Computed values

Crystal	Space group	Functional	Formation energy [eV per atom]
ZrTiTa2N4	Pmm2, #25	r2SCAN meta-GGA	-1.56
HfTiSi	P4/nmm, #129	r2SCAN meta-GGA	-0.43